formula; symmetry; method; density of states N(E) averaged over approximately E_F ± 0.4 eV [states/eV per atom]
PbGeSi4; P3m1; DFT-r2SCAN; 0.097